First-principles data

model structure 2 for the GeO2-on-Ge(001) system, Ge atom (bonded to 5 O at 1.78 to 1.88 Å; 1.9 Å from the defect's centre; 5.0 Å into the amorphous GeO2 from the interface) at an O dangling bond (backed by one Ge) (charge -1; 4.4 Å into the amorphous GeO2 from the interface) in a stack
functional: r²SCAN ΔSCF on HSE06 geometries
remark: atoms' shifts narrowly missed their lab check; one small model of the interface; includes this model's interface dipole
germanium 2p core-electron binding energy relative to its average inside the Ge with the defect absent: 1.07 eV